clean tungsten (110) surface, reaction Hf(NMe2)4 → C8H23HfN4* + H* (by C-H scission; Hf(NMe2)4 = tetrakis(dimethylamido)hafnium) at a full inhibitor layer of 1,2-ethanedithiol (bound by ethanedithiol → C2H4* + 2 S* + H2; 2.0 per nm²), 1.48 nm² cell / rev-vdW-DF2//r²SCAN+rVV10 (remark: not checked against measurements; the inhibitors move aside, over an unknown barrier) / transition-state energy relative to the separated reactants -0.48 eV / transition-state energy relative to the adsorbed state 0.37 eV / inhibitor-induced shift in transition-state energy (inhibited minus uninhibited surface, each at its best site) 2.56 eV / final-state energy with products adsorbed, relative to reactants at infinite separation -1.00 eV
amorphous Al2O3 with 7.2 OH/nm², reaction HfCp2Me2 → Hf(C5H5)2Me* + Me* (HfCp2Me2 = bis(cyclopentadienyl)dimethylhafnium), 1.11 nm² cell / ωB97M-V//r²SCAN+rVV10 (remark: r2SCAN+rVV10 missed its lab check on barriers; one patch of a glass that a learned potential made; other bonds change too; the slab has a lower form) / transition-state energy relative to the separated reactants 0.11 eV
clean ruthenium (0001) surface, reaction Ru(cymene)(chd) → C16H21Ru* + H* (by C-H scission; Ru(cymene)(chd) = (1,3-cyclohexadiene)(p-cymene)ruthenium) at a full inhibitor layer of butanethiol (bound by BuSH → C4H9S* + ½ H2; 5.7 per nm²), 1.57 nm² cell / rev-vdW-DF2//r²SCAN+rVV10 (remark: not checked against measurements; from a constrained structure, not a true saddle) / transition-state energy relative to the separated reactants 6.53 eV / transition-state energy relative to the adsorbed state 7.12 eV / inhibitor-induced shift in transition-state energy (inhibited minus uninhibited surface, each at its best site) 8.36 eV
methylated a-SiO2 (SiOCH model) with 2.8 Si-CH3 and 1.4 OH per nm², reaction [C2H3O2]* + Ru(acac)3 → acac* + [C2H3O2]Ru(acac)2 (Ru(acac)3 = tris(acetylacetonato)ruthenium) at a full inhibitor layer of acetic acid (bound by AcOH + OH* → C2H3O2* + H2O; 0.7 per nm²), 1.45 nm² cell / rev-vdW-DF2//r²SCAN+rVV10 (remark: not checked against measurements; a higher saddle may lie on the way; an unconfirmed saddle; one patch of a glass that a learned potential made; the slab may have a lower form) / transition-state energy relative to the separated reactants 1.49 eV
pristine TiN(100), reaction RuCp2 → C10H9Ru* + H* (by C-H scission, with the H going to the surface's N; RuCp2 = bis(cyclopentadienyl)ruthenium) at a full inhibitor layer of butylphosphonic acid (bound by BuPO3H2 → PC4H10O3* + ½ H2; 5.6 per nm²), 1.78 nm² cell / optB88-vdW//r²SCAN+rVV10 (remark: not checked against measurements; a surface atom is drawn up, over an unknown barrier; from a constrained structure, not a true saddle) / transition-state energy relative to the separated reactants 14.16 eV / inhibitor-induced shift in transition-state energy (inhibited minus uninhibited surface, each at its best site) 13.85 eV
amorphous Ta2O5 with 4.7 OH/nm², reaction O-H* + Hf(NMe2)4 → O-Hf(NMe2)3* + HNMe2 (Hf(NMe2)4 = tetrakis(dimethylamido)hafnium) at a full inhibitor layer of aniline (bound by aniline + OH* → C6H6N* + H2O; 3.9 per nm²), less one molecule per cell,, 1.27 nm² cell / optB88-vdW//r²SCAN+rVV10 (remark: not checked against measurements; from a constrained structure, not a true saddle; one patch of a glass that a learned potential made; the slab has a lower form; the top may be a constrained point on the way into the layer) / transition-state energy relative to the separated reactants -1.01 eV
amorphous Si3N4 with 4.3 NH2 and 4.3 NH per nm², etch step (*N)2(*NH)Si(NH2) + HF(g) + HF(g) → (*N)(*NH)SiF(NH2) + *NH + HF(g) (HF breaking the Si-N back bond (to *N), with a second HF as the proton's relay), at the Si that starts bonded to N at 1.71, N at 1.71, N at 1.81 and N at 1.85 Å, whose 1.81 Å bond breaks, 1.16 nm² cell / rev-vdW-DF2//r²SCAN+rVV10 (remark: r2SCAN+rVV10 missed its lab check on barriers; a higher saddle may lie on the way; its edge-sharing tetrahedra may be unusually reactive; one patch of a glass that a learned potential made; one site of one small amorphous model; the surface is metastable, as it has a lower form) / transition-state energy relative to the separated reactants -0.18 eV / backward barrier from the surface-bound products 1.30 eV
amorphous HfO2 with 6.7 OH/nm², reaction WF6 → WF5* + F*, 1.19 nm² cell / optB88-vdW//r²SCAN+rVV10 (remark: r2SCAN+rVV10 missed its lab check on barriers; a higher saddle may lie on the way; one patch of a glass that a learned potential made; other bonds change too) / transition-state energy relative to the separated reactants -1.48 eV
clean copper (111) surface, reaction Hf(OtBu)4 → C16H35HfO4* + H* (by C-H scission; Hf(OtBu)4 = tetrakis(tert-butoxo)hafnium) at a full inhibitor layer of 3-hexyne (bound by hexyne → C6H9* + ½ H2; 2.7 per nm²), 1.48 nm² cell / optB88-vdW//r²SCAN+rVV10 (remark: not checked against measurements; the inhibitors move aside, over an unknown barrier) / transition-state energy relative to the separated reactants 1.30 eV / transition-state energy relative to the adsorbed state 2.68 eV / inhibitor-induced shift in transition-state energy (inhibited minus uninhibited surface, each at its best site) 1.14 eV / final-state energy with products adsorbed, relative to reactants at infinite separation 0.41 eV